Relaxed structures from a DFT study of V at the Σ11 (332)[1-10] symmetric tilt grain boundary in bcc Mo

They can include metastable forms and reference structures, such as a clean host or a free molecule. Learned potentials proposed many of the starting structures, and made any amorphous part.

A periodic cell (Mo151V), relaxed in r2SCAN with the first 24 atoms held:
152
Lattice="8.9117 5.225 0 -8.9117 5.225 0 0 0 25.9668" pbc="T T T"
Mo 0 1.098 0.653
Mo -4.456 6.323 0.653
Mo 0 6.323 0.653
Mo 4.456 6.323 0.653
Mo -6.684 4.911 0.96
Mo -2.228 4.911 0.96
Mo 2.228 4.911 0.96
Mo 6.684 4.911 0.96
Mo -4.456 3.46 1.868
Mo 0 3.46 1.868
Mo 4.456 3.46 1.868
Mo 0 8.685 1.868
Mo 0 0.848 24.099
Mo -4.456 6.073 24.099
Mo 0 6.073 24.099
Mo 4.456 6.073 24.099
Mo -2.228 2.299 25.007
Mo 2.228 2.299 25.007
Mo -2.228 7.524 25.007
Mo 2.228 7.524 25.007
Mo -4.456 3.711 25.314
Mo 0 3.711 25.314
Mo 4.456 3.711 25.314
Mo 0 8.936 25.314
Mo -2.228 2.029 2.458
Mo 2.227 2.03 2.456
Mo -2.229 7.254 2.456
Mo 2.227 7.254 2.458
Mo 0.001 0.586 3.152
Mo -4.456 5.811 3.153
Mo 0 5.811 3.152
Mo 4.456 5.81 3.151
Mo -6.683 4.401 3.788
Mo -2.227 4.401 3.789
Mo 2.229 4.401 3.789
Mo 6.684 4.401 3.789
Mo -4.455 2.969 4.498
Mo 0.001 2.969 4.497
Mo 4.456 2.969 4.496
Mo 0 8.195 4.497
Mo -2.225 1.546 5.147
Mo 2.231 1.547 5.15
Mo -2.226 6.771 5.149
Mo 2.231 6.771 5.147
Mo 0.002 0.116 5.826
Mo -4.454 5.341 5.825
Mo 0.002 5.341 5.826
Mo 4.457 5.339 5.826
Mo -6.68 3.916 6.498
Mo -2.225 3.916 6.498
Mo 2.232 3.913 6.498
Mo -2.226 9.139 6.498
Mo 0.005 2.49 7.172
Mo -4.451 7.711 7.179
Mo 0.004 7.714 7.172
Mo 4.461 7.714 7.173
Mo 6.686 6.284 7.85
Mo -6.679 6.284 7.852
Mo -2.226 6.284 7.851
Mo 2.232 6.285 7.85
Mo -4.45 4.862 8.498
Mo 0.006 4.86 8.498
Mo 4.461 4.856 8.497
Mo 0.006 10.085 8.498
Mo -2.219 3.431 9.21
Mo 2.234 3.428 9.209
Mo -2.222 8.652 9.21
Mo 2.231 8.656 9.209
Mo 0.006 2.016 9.842
Mo 0.005 7.241 9.842
Mo 4.462 7.251 9.843
Mo -4.45 7.237 9.867
Mo 2.236 5.799 10.534
Mo 6.688 5.799 10.534
Mo -6.673 5.805 10.555
Mo -2.226 5.805 10.556
Mo -4.45 4.392 11.119
Mo 0.019 4.366 11.118
Mo 4.463 4.363 11.114
Mo -0.005 9.591 11.119
Mo -2.219 2.921 12.033
Mo 2.227 8.146 12.031
Mo 2.264 2.891 12.057
Mo -2.255 8.115 12.059
Mo -0.003 1.503 12.336
V -4.452 6.733 12.302
Mo 0.011 6.729 12.336
Mo 4.46 6.732 12.331
Mo -4.458 4.144 13.62
Mo -0.001 4.125 13.637
Mo 4.454 4.132 13.616
Mo -0.002 9.35 13.637
Mo 2.225 5.55 13.95
Mo 6.686 5.55 13.949
Mo -6.678 5.551 13.916
Mo -2.234 5.551 13.918
Mo -0.004 1.768 14.849
Mo -4.457 7.005 14.777
Mo 0 6.993 14.849
Mo 4.454 6.999 14.846
Mo -2.23 3.196 15.432
Mo 2.228 3.196 15.422
Mo -2.23 8.421 15.422
Mo 2.228 8.421 15.433
Mo -0.003 4.643 16.127
Mo 4.456 4.641 16.12
Mo -4.456 4.65 16.113
Mo 0.003 9.868 16.127
Mo -6.678 6.056 16.752
Mo -2.238 6.055 16.753
Mo 2.228 6.051 16.763
Mo 6.68 6.051 16.764
Mo 0.001 2.257 17.47
Mo -4.456 7.481 17.451
Mo -0.002 7.482 17.471
Mo 4.456 7.483 17.468
Mo -2.231 3.682 18.118
Mo 2.228 3.679 18.117
Mo -2.231 8.905 18.117
Mo 2.229 8.907 18.118
Mo -4.457 5.109 18.792
Mo -0.002 5.109 18.796
Mo 4.455 5.105 18.794
Mo 0.001 10.334 18.796
Mo -2.229 1.309 19.469
Mo 2.229 1.31 19.466
Mo -2.231 6.535 19.466
Mo 2.228 6.535 19.469
Mo -4.457 2.734 20.142
Mo -0.001 2.735 20.143
Mo 4.455 2.733 20.14
Mo -0.001 7.96 20.143
Mo -6.683 4.164 20.82
Mo -2.229 4.164 20.82
Mo 2.228 4.162 20.82
Mo 6.683 4.163 20.819
Mo -0.001 0.361 21.469
Mo -4.458 5.586 21.468
Mo -0.002 5.586 21.469
Mo 4.454 5.585 21.47
Mo -2.228 1.791 22.178
Mo 2.229 1.792 22.178
Mo -2.228 7.016 22.178
Mo 2.228 7.016 22.178
Mo -4.457 3.2 22.816
Mo -0.001 3.2 22.816
Mo 4.455 3.199 22.816
Mo -0.001 8.425 22.816
Mo -6.685 4.646 23.509
Mo -2.229 4.646 23.509
Mo 2.227 4.646 23.51
Mo 6.683 4.646 23.51

A periodic cell (Mo151V), relaxed in r2SCAN with the first 24 atoms held:
152
Lattice="8.9117 5.225 0 -8.9117 5.225 0 0 0 25.9668" pbc="T T T"
Mo 0 1.098 0.653
Mo -4.456 6.323 0.653
Mo 0 6.323 0.653
Mo 4.456 6.323 0.653
Mo -6.684 4.911 0.96
Mo -2.228 4.911 0.96
Mo 2.228 4.911 0.96
Mo 6.684 4.911 0.96
Mo -4.456 3.46 1.868
Mo 0 3.46 1.868
Mo 4.456 3.46 1.868
Mo 0 8.685 1.868
Mo 0 0.848 24.099
Mo -4.456 6.073 24.099
Mo 0 6.073 24.099
Mo 4.456 6.073 24.099
Mo -2.228 2.299 25.007
Mo 2.228 2.299 25.007
Mo -2.228 7.524 25.007
Mo 2.228 7.524 25.007
Mo -4.456 3.711 25.314
Mo 0 3.711 25.314
Mo 4.456 3.711 25.314
Mo 0 8.936 25.314
Mo -2.229 2.031 2.456
Mo 2.228 2.031 2.458
Mo -2.229 7.256 2.457
Mo 2.228 7.256 2.456
Mo 0.001 0.588 3.151
Mo -4.455 5.813 3.151
Mo 0 5.813 3.151
Mo 4.456 5.812 3.151
Mo -6.683 4.404 3.786
Mo -2.227 4.404 3.787
Mo 2.229 4.403 3.787
Mo 6.684 4.403 3.787
Mo -4.455 2.973 4.497
Mo 0.001 2.973 4.496
Mo 4.457 2.972 4.499
Mo 0 8.198 4.496
Mo -2.225 1.551 5.144
Mo 2.232 1.551 5.146
Mo -2.226 6.776 5.146
Mo 2.232 6.776 5.144
Mo 0.003 0.121 5.823
Mo -4.454 5.346 5.822
Mo 0.001 5.346 5.823
Mo 4.458 5.343 5.822
Mo -6.681 3.922 6.494
Mo -2.224 3.922 6.494
Mo 2.233 3.92 6.494
Mo 6.686 3.92 6.494
Mo 0.005 2.494 7.166
Mo -4.451 7.715 7.18
Mo 0.005 7.719 7.167
Mo 4.461 7.722 7.169
Mo 2.233 6.292 7.843
Mo 6.688 6.292 7.843
Mo -6.669 6.296 7.852
Mo -2.234 6.296 7.853
Mo -4.449 4.877 8.493
Mo 0.009 4.867 8.491
Mo 4.462 4.854 8.496
Mo 0.004 10.092 8.491
Mo -2.221 3.44 9.2
Mo 2.241 3.432 9.198
Mo -2.228 8.658 9.198
Mo 2.235 8.665 9.2
Mo 0.007 2.03 9.835
V -4.45 7.257 9.832
Mo 0.005 7.255 9.835
Mo 4.462 7.254 9.833
Mo -6.666 5.821 10.522
Mo -2.23 5.821 10.522
Mo 2.234 5.81 10.526
Mo 6.693 5.809 10.526
Mo -4.448 4.396 11.103
Mo 0.007 4.386 11.113
Mo 4.463 4.365 11.094
Mo 0.009 9.611 11.113
Mo -2.224 2.927 12.018
Mo 2.245 2.935 11.995
Mo -2.236 8.16 11.995
Mo 2.233 8.151 12.017
Mo 0.01 1.52 12.33
Mo 0 6.745 12.33
Mo 4.461 6.735 12.323
Mo -4.45 6.754 12.288
Mo -4.459 4.126 13.623
Mo -0.004 4.121 13.631
Mo 4.453 4.126 13.62
Mo -0.001 9.345 13.632
Mo -6.684 5.535 13.932
Mo -2.229 5.535 13.932
Mo 2.225 5.537 13.936
Mo 6.685 5.537 13.936
Mo -4.459 6.986 14.829
Mo 4.453 6.988 14.845
Mo -0.005 1.758 14.852
Mo -0.002 6.984 14.852
Mo -2.232 3.19 15.431
Mo 2.228 3.188 15.427
Mo -2.232 8.413 15.427
Mo 2.227 8.415 15.431
Mo -4.457 4.639 16.122
Mo -0.002 4.636 16.127
Mo 4.455 4.635 16.121
Mo -0.001 9.861 16.127
Mo -6.685 6.046 16.76
Mo -2.234 6.046 16.76
Mo 2.226 6.044 16.763
Mo 6.679 6.044 16.763
Mo -0.001 2.251 17.472
Mo -4.457 7.476 17.467
Mo -0.001 7.476 17.472
Mo 4.455 7.476 17.47
Mo -2.231 3.675 18.12
Mo 2.227 3.674 18.119
Mo -2.231 8.899 18.119
Mo 2.227 8.9 18.12
Mo -4.457 5.104 18.796
Mo -0.001 5.104 18.798
Mo 4.455 5.103 18.797
Mo -0.001 10.328 18.798
Mo 2.227 1.305 19.47
Mo -2.23 6.53 19.47
Mo 2.227 6.53 19.471
Mo 6.682 6.53 19.471
Mo -4.457 2.731 20.144
Mo -0.001 2.731 20.144
Mo 4.454 2.731 20.143
Mo -0.002 7.956 20.144
Mo -6.684 4.16 20.821
Mo -2.229 4.16 20.821
Mo 2.228 4.16 20.821
Mo 6.683 4.159 20.821
Mo -0.002 0.358 21.471
Mo -4.458 5.583 21.471
Mo -0.002 5.583 21.471
Mo 4.454 5.583 21.471
Mo -2.228 1.789 22.18
Mo 2.228 1.789 22.179
Mo -2.228 7.014 22.179
Mo 2.228 7.014 22.18
Mo -4.457 3.198 22.816
Mo -0.001 3.198 22.816
Mo 4.455 3.198 22.816
Mo -0.001 8.423 22.816
Mo -6.685 4.644 23.511
Mo -2.229 4.644 23.511
Mo 2.227 4.644 23.511
Mo 6.683 4.644 23.511

A periodic cell (Mo151V), relaxed in r2SCAN with the first 24 atoms held:
152
Lattice="8.9117 5.225 0 -8.9117 5.225 0 0 0 25.9668" pbc="T T T"
Mo 0 1.098 0.653
Mo -4.456 6.323 0.653
Mo 0 6.323 0.653
Mo 4.456 6.323 0.653
Mo -6.684 4.911 0.96
Mo -2.228 4.911 0.96
Mo 2.228 4.911 0.96
Mo 6.684 4.911 0.96
Mo -4.456 3.46 1.868
Mo 0 3.46 1.868
Mo 4.456 3.46 1.868
Mo 0 8.685 1.868
Mo 0 0.848 24.099
Mo -4.456 6.073 24.099
Mo 0 6.073 24.099
Mo 4.456 6.073 24.099
Mo -2.228 2.299 25.007
Mo 2.228 2.299 25.007
Mo -2.228 7.524 25.007
Mo 2.228 7.524 25.007
Mo -4.456 3.711 25.314
Mo 0 3.711 25.314
Mo 4.456 3.711 25.314
Mo 0 8.936 25.314
Mo -2.228 2.03 2.457
Mo 2.227 2.031 2.456
Mo -2.228 7.257 2.455
Mo 2.228 7.256 2.456
Mo -4.455 5.813 3.15
Mo 0 0.587 3.15
Mo 0 5.813 3.15
Mo 4.457 5.812 3.15
Mo -6.684 4.403 3.786
Mo -2.228 4.404 3.787
Mo 2.229 4.403 3.786
Mo 6.684 4.402 3.789
Mo -4.455 2.973 4.495
Mo 0 2.973 4.495
Mo 4.457 2.972 4.495
Mo 0 8.197 4.495
Mo -2.225 1.55 5.143
Mo 2.231 1.55 5.144
Mo -2.226 6.776 5.143
Mo 2.23 6.775 5.144
Mo 0.001 0.12 5.821
Mo -4.455 5.345 5.821
Mo 0.003 5.345 5.821
Mo 4.458 5.345 5.821
Mo -6.682 3.919 6.493
Mo -2.225 3.922 6.494
Mo 2.232 3.918 6.493
Mo -2.225 9.143 6.503
Mo 0.004 2.494 7.165
Mo -4.443 7.723 7.17
Mo -0.005 7.723 7.17
Mo 4.461 7.719 7.165
Mo -6.682 6.289 7.843
Mo -2.225 6.302 7.843
Mo 2.233 6.289 7.843
Mo 6.687 6.281 7.843
Mo -4.451 4.868 8.488
Mo 0.006 4.868 8.488
Mo 4.473 4.859 8.489
Mo -0.006 10.084 8.489
Mo -2.222 3.437 9.197
Mo 2.237 3.436 9.199
V -2.222 8.663 9.182
Mo 2.231 8.662 9.199
Mo 0.004 2.025 9.831
Mo 4.462 7.25 9.831
Mo -4.436 7.259 9.824
Mo -0.009 7.258 9.824
Mo -6.674 5.81 10.526
Mo -2.221 5.826 10.517
Mo 2.232 5.81 10.526
Mo 6.69 5.791 10.512
Mo -4.448 4.382 11.11
Mo 0.005 4.381 11.11
Mo 4.484 4.374 11.098
Mo -0.015 9.599 11.099
Mo -2.224 2.926 12.009
Mo 2.234 2.925 12.018
Mo -2.223 8.165 11.986
Mo 2.23 8.15 12.017
Mo 0.003 1.512 12.325
Mo -4.447 6.743 12.326
Mo 0 6.743 12.326
Mo 4.461 6.737 12.325
Mo -4.459 4.124 13.629
Mo -0.001 4.124 13.629
Mo 4.449 4.124 13.626
Mo 0.003 9.349 13.626
Mo -6.683 5.54 13.941
Mo -2.228 5.536 13.936
Mo 2.227 5.54 13.941
Mo 6.684 5.533 13.93
Mo -0.002 1.763 14.847
Mo -4.459 6.988 14.848
Mo -0.002 6.989 14.848
Mo 4.454 6.988 14.847
Mo -2.229 3.191 15.431
Mo 2.225 3.192 15.434
Mo -2.229 8.416 15.428
Mo 2.228 8.417 15.434
Mo -4.456 4.638 16.127
Mo -0.001 4.638 16.127
Mo 4.456 4.638 16.125
Mo -0.001 9.863 16.125
Mo -6.686 6.047 16.765
Mo -2.23 6.047 16.763
Mo 2.226 6.047 16.765
Mo 6.681 6.046 16.762
Mo 0 2.252 17.472
Mo -4.456 7.478 17.473
Mo 0 7.478 17.473
Mo 4.456 7.477 17.472
Mo -2.229 3.676 18.121
Mo 2.227 3.676 18.122
Mo -2.229 8.901 18.121
Mo 2.226 8.901 18.122
Mo -4.456 5.105 18.799
Mo -0.001 5.105 18.799
Mo 4.456 5.105 18.799
Mo -0.001 10.33 18.799
Mo -2.229 1.306 19.472
Mo 2.227 1.306 19.472
Mo -2.229 6.531 19.472
Mo 2.227 6.531 19.472
Mo -4.457 2.732 20.145
Mo -0.001 2.732 20.145
Mo 4.455 2.732 20.145
Mo -0.001 7.957 20.145
Mo -6.684 4.161 20.823
Mo -2.228 4.161 20.822
Mo 2.228 4.161 20.823
Mo 6.684 4.161 20.822
Mo -0.002 0.359 21.471
Mo -4.457 5.584 21.472
Mo -0.002 5.584 21.472
Mo 4.454 5.584 21.471
Mo -2.227 1.79 22.18
Mo 2.229 1.79 22.18
Mo -2.227 7.015 22.18
Mo 2.228 7.015 22.18
Mo -4.457 3.199 22.817
Mo -0.001 3.199 22.817
Mo 4.455 3.199 22.817
Mo -0.001 8.424 22.817
Mo -6.685 4.645 23.512
Mo -2.229 4.645 23.512
Mo 2.227 4.645 23.512
Mo 6.683 4.645 23.512

A periodic cell (Mo151V), relaxed in r2SCAN with the first 24 atoms held:
152
Lattice="8.9117 5.225 0 -8.9117 5.225 0 0 0 25.9668" pbc="T T T"
Mo 0 1.098 0.653
Mo -4.456 6.323 0.653
Mo 0 6.323 0.653
Mo 4.456 6.323 0.653
Mo -6.684 4.911 0.96
Mo -2.228 4.911 0.96
Mo 2.228 4.911 0.96
Mo 6.684 4.911 0.96
Mo -4.456 3.46 1.868
Mo 0 3.46 1.868
Mo 4.456 3.46 1.868
Mo 0 8.685 1.868
Mo 0 0.848 24.099
Mo -4.456 6.073 24.099
Mo 0 6.073 24.099
Mo 4.456 6.073 24.099
Mo -2.228 2.299 25.007
Mo 2.228 2.299 25.007
Mo -2.228 7.524 25.007
Mo 2.228 7.524 25.007
Mo -4.456 3.711 25.314
Mo 0 3.711 25.314
Mo 4.456 3.711 25.314
Mo 0 8.936 25.314
Mo -2.229 2.029 2.456
Mo 2.227 2.03 2.457
Mo -2.228 7.255 2.457
Mo 2.228 7.255 2.456
Mo 0 0.586 3.151
Mo -4.455 5.811 3.151
Mo 0.001 5.811 3.151
Mo 4.457 5.811 3.152
Mo -6.683 4.402 3.788
Mo -2.227 4.402 3.787
Mo 2.228 4.402 3.789
Mo 6.685 4.402 3.789
Mo -4.455 2.97 4.497
Mo 0.001 2.971 4.497
Mo 4.457 2.971 4.497
Mo 0.001 8.195 4.497
Mo -2.226 1.547 5.146
Mo 2.231 1.548 5.145
Mo -2.224 6.773 5.145
Mo 2.232 6.772 5.146
Mo 0.002 0.118 5.824
Mo -4.454 5.342 5.825
Mo 0.002 5.342 5.824
Mo 4.458 5.341 5.825
Mo -6.68 3.918 6.496
Mo -2.224 3.917 6.496
Mo 2.232 3.917 6.497
Mo -2.225 9.143 6.497
Mo 0.005 2.491 7.17
Mo -4.451 7.716 7.168
Mo 0.005 7.716 7.17
Mo 4.461 7.713 7.172
Mo -6.682 6.288 7.847
Mo -2.222 6.287 7.848
Mo 2.232 6.286 7.847
Mo 6.688 6.286 7.847
Mo -4.449 4.863 8.494
Mo 0.007 4.862 8.496
Mo 4.463 4.858 8.51
Mo 0.006 10.086 8.496
Mo -2.22 3.432 9.205
Mo 2.241 3.438 9.211
Mo -2.228 8.664 9.211
Mo 2.234 8.657 9.205
Mo 0.001 2.022 9.841
Mo 0.011 7.247 9.841
Mo 4.462 7.234 9.841
Mo -4.45 7.262 9.835
Mo -6.676 5.803 10.529
Mo -2.22 5.804 10.529
Mo 2.244 5.792 10.541
Mo 6.683 5.793 10.541
Mo -4.448 4.374 11.109
Mo 0.006 4.378 11.121
V 4.464 4.367 11.073
Mo 0.009 9.603 11.121
Mo -2.228 2.914 12.029
Mo 2.251 2.944 12.006
Mo 2.238 8.139 12.029
Mo -2.243 8.169 12.004
Mo 0.011 1.517 12.336
Mo 0 6.743 12.336
Mo 4.461 6.713 12.317
Mo -4.45 6.752 12.316
Mo -4.459 4.131 13.624
Mo -0.005 4.12 13.637
Mo 4.453 4.154 13.561
Mo 0 9.344 13.637
Mo -6.686 5.541 13.935
Mo -2.227 5.54 13.934
Mo 2.217 5.543 13.938
Mo 6.693 5.542 13.939
Mo -4.459 7.005 14.833
Mo 4.453 6.999 14.836
Mo -0.003 1.762 14.855
Mo -0.004 6.987 14.856
Mo -2.233 3.193 15.433
Mo 2.231 3.195 15.425
Mo -2.236 8.42 15.425
Mo 2.227 8.418 15.433
Mo -4.457 4.644 16.121
Mo -0.002 4.637 16.131
Mo 4.454 4.64 16.098
Mo -0.001 9.862 16.131
Mo -6.684 6.05 16.761
Mo -2.235 6.05 16.761
Mo 2.229 6.048 16.762
Mo 6.677 6.048 16.761
Mo 0 2.253 17.473
Mo -4.457 7.481 17.464
Mo -0.001 7.478 17.473
Mo 4.455 7.476 17.466
Mo -2.232 3.677 18.121
Mo 2.229 3.678 18.116
Mo -2.234 8.903 18.116
Mo 2.228 8.902 18.121
Mo -4.457 5.105 18.796
Mo -0.001 5.106 18.798
Mo 4.455 5.104 18.793
Mo -0.001 10.331 18.798
Mo 2.227 1.307 19.47
Mo -2.231 6.532 19.47
Mo 2.227 6.531 19.47
Mo 6.681 6.531 19.47
Mo -4.458 2.731 20.144
Mo -0.001 2.733 20.144
Mo 4.454 2.732 20.142
Mo -0.002 7.958 20.143
Mo -6.684 4.161 20.821
Mo -2.229 4.161 20.821
Mo 2.228 4.161 20.821
Mo 6.682 4.161 20.821
Mo -0.002 0.359 21.47
Mo -4.458 5.584 21.47
Mo -0.002 5.585 21.471
Mo 4.454 5.584 21.471
Mo -2.228 1.79 22.179
Mo 2.228 1.79 22.179
Mo -2.228 7.015 22.179
Mo 2.228 7.015 22.179
Mo -4.457 3.199 22.816
Mo -0.001 3.199 22.816
Mo 4.455 3.199 22.816
Mo -0.002 8.424 22.816
Mo -6.685 4.645 23.51
Mo -2.229 4.645 23.511
Mo 2.227 4.645 23.51
Mo 6.683 4.645 23.51

A periodic cell (Mo151V), relaxed in r2SCAN with the first 24 atoms held:
152
Lattice="8.9117 5.225 0 -8.9117 5.225 0 0 0 25.9668" pbc="T T T"
Mo 0 1.098 0.653
Mo -4.456 6.323 0.653
Mo 0 6.323 0.653
Mo 4.456 6.323 0.653
Mo -6.684 4.911 0.96
Mo -2.228 4.911 0.96
Mo 2.228 4.911 0.96
Mo 6.684 4.911 0.96
Mo -4.456 3.46 1.868
Mo 0 3.46 1.868
Mo 4.456 3.46 1.868
Mo 0 8.685 1.868
Mo 0 0.848 24.099
Mo -4.456 6.073 24.099
Mo 0 6.073 24.099
Mo 4.456 6.073 24.099
Mo -2.228 2.299 25.007
Mo 2.228 2.299 25.007
Mo -2.228 7.524 25.007
Mo 2.228 7.524 25.007
Mo -4.456 3.711 25.314
Mo 0 3.711 25.314
Mo 4.456 3.711 25.314
Mo 0 8.936 25.314
Mo -2.228 2.031 2.457
Mo 2.228 2.031 2.456
Mo -2.228 7.258 2.453
Mo 2.228 7.257 2.456
Mo 0.001 0.588 3.15
Mo -4.454 5.814 3.151
Mo 0 5.814 3.151
Mo 4.457 5.813 3.15
Mo -6.684 4.405 3.787
Mo -2.227 4.407 3.786
Mo 2.229 4.405 3.786
Mo 6.685 4.404 3.788
Mo -4.455 2.975 4.496
Mo 0.001 2.975 4.496
Mo 4.457 2.974 4.495
Mo 0 8.199 4.495
Mo -2.225 1.554 5.144
Mo 2.231 1.553 5.144
Mo -2.225 6.777 5.149
Mo 2.231 6.777 5.144
Mo 0.003 0.124 5.823
Mo -4.455 5.347 5.821
Mo 0.004 5.347 5.82
Mo 4.458 5.35 5.823
Mo -6.68 3.923 6.495
Mo -2.224 3.925 6.493
Mo 2.231 3.923 6.496
Mo 6.688 3.926 6.492
Mo 0.006 2.499 7.168
Mo -4.451 7.724 7.165
Mo 0.005 7.724 7.165
Mo 4.46 7.724 7.168
Mo -6.678 6.293 7.846
Mo -2.224 6.294 7.845
Mo 2.231 6.293 7.846
Mo 6.688 6.299 7.846
Mo -4.441 4.875 8.495
Mo -0.002 4.875 8.495
Mo 4.462 4.871 8.492
Mo 0.008 10.096 8.492
Mo 2.237 3.439 9.205
Mo -2.221 3.458 9.206
Mo -2.221 8.658 9.197
Mo 2.233 8.665 9.204
Mo 0.009 2.035 9.836
Mo -4.432 7.245 9.833
Mo -0.012 7.245 9.834
Mo 4.46 7.26 9.836
Mo -6.67 5.811 10.534
V -2.22 5.808 10.501
Mo 2.23 5.811 10.534
Mo 6.692 5.819 10.524
Mo -4.434 4.393 11.112
Mo -0.005 4.393 11.112
Mo 4.467 4.386 11.113
Mo 0.005 9.611 11.113
Mo 2.232 2.928 12.022
Mo -2.223 2.954 12.005
Mo -2.223 8.156 11.984
Mo 2.232 8.152 12.022
Mo 0.002 1.519 12.33
Mo -4.423 6.74 12.318
Mo -0.021 6.74 12.318
Mo 4.465 6.745 12.33
Mo -4.464 4.117 13.632
Mo 0.003 4.117 13.632
Mo 4.448 4.117 13.63
Mo 0.003 9.342 13.63
Mo -6.684 5.536 13.937
Mo -2.228 5.521 13.914
Mo 2.227 5.536 13.937
Mo 6.683 5.524 13.925
Mo -4.463 6.978 14.849
Mo 0.002 6.978 14.849
Mo -0.002 1.754 14.852
Mo 4.452 6.979 14.853
Mo -2.23 3.181 15.428
Mo 2.227 3.185 15.435
Mo -2.23 8.407 15.424
Mo 2.225 8.41 15.436
Mo -4.455 4.632 16.126
Mo -0.003 4.632 16.126
Mo 4.456 4.63 16.127
Mo -0.002 9.855 16.127
Mo -6.687 6.04 16.766
Mo -2.231 6.041 16.759
Mo 2.226 6.04 16.766
Mo 6.681 6.039 16.762
Mo -0.001 2.247 17.474
Mo -4.456 7.472 17.472
Mo -0.001 7.472 17.472
Mo 4.456 7.471 17.474
Mo -2.23 3.671 18.121
Mo 2.226 3.671 18.122
Mo -2.23 8.895 18.12
Mo 2.226 8.896 18.122
Mo -4.456 5.1 18.799
Mo -0.002 5.1 18.799
Mo 4.455 5.1 18.799
Mo -0.001 10.325 18.799
Mo -6.685 6.527 19.472
Mo -2.229 6.527 19.471
Mo 2.227 6.527 19.472
Mo 6.683 6.527 19.473
Mo -4.457 2.728 20.146
Mo -0.002 2.728 20.146
Mo 4.455 2.728 20.145
Mo -0.002 7.953 20.146
Mo -6.684 4.158 20.823
Mo -2.228 4.158 20.822
Mo 2.228 4.158 20.823
Mo 6.683 4.157 20.822
Mo -0.002 0.356 21.472
Mo -4.458 5.581 21.471
Mo -0.002 5.581 21.471
Mo 4.454 5.581 21.472
Mo -2.227 1.787 22.18
Mo 2.228 1.787 22.181
Mo -2.228 7.012 22.181
Mo 2.228 7.012 22.181
Mo -4.457 3.197 22.817
Mo -0.001 3.197 22.817
Mo 4.455 3.197 22.817
Mo -0.001 8.422 22.816
Mo -6.685 4.643 23.512
Mo -2.229 4.643 23.512
Mo 2.227 4.643 23.512
Mo 6.683 4.643 23.512
